ZnO(0001) (wurtzite, hydroxylated, 5.6 bridging OH/nm²), surface Zn atom (bonded to 4 O; 1.3 Å below the adsorbate-free surface's top heavy atom) beside intact adsorbed HCOOH, adsorbate coverage of 0.92 per nm²
functional: HSE06 ΔSCF on r²SCAN+rVV10 geometries
remark: the slab has an unscreened polarization field; the slab's own field lowers the top's lines by roughly 0.2 eV against the substrate's; its calibration, in a metal, may not carry over; at best metastable, as a reacted form is lower; a bond of the surface opens
core-level Zn 2p3/2 binding energy (from the vacuum level of the adsorbate-free surface, calibrated to one measured line): 1024.85 eV